We ran PBE on TbRuB2 (No. 62) and found that its rigidity modulus is 107 GPa and its Young's modulus of elasticity is 269 GPa.
When KAl2F7 (No. 139) is calculated with r2SCAN, the volumetric mass density is 3.56 g/cm3, the E_hull (compound itself excluded from the hull) is 222 meV atom⁻¹ and the E_coh per atom is 4.94 eV atom⁻¹.